Simulation summary

Task: estimate the transition-state theory on optB88-vdW//r²SCAN+rVV10 (no better than guessing on published processes) result for the initial uptake of trimethylaluminium with no inhibitor on bare TiN(100) versus amorphous SiO2 with 4.1 OH per nm² (precursor gas at 10 Pa) (remark: r2SCAN+rVV10 missed its lab check on sticking probabilities; first steps on ideal surfaces, not a film's selectivity; one patch of a glass that a learned potential made; the limits are for a further step that takes 1 s or no time; the slab has a lower form; this approach missed its lab check on selectivity; uptake on TiN(100) may be too high).
Answer: lower bound of log10 of the TiN(100)-to-SiO2 uptake-rate ratio at 250 °C -6.0, lower bound of log10 of the TiN(100)-to-SiO2 uptake-rate ratio at 350 °C -6.1, upper limit of log10 of the uptake rate on TiN(100) over that on SiO2 at 250 °C 0.0 and upper limit of log10 of the uptake rate on TiN(100) over that on SiO2 at 350 °C -3.3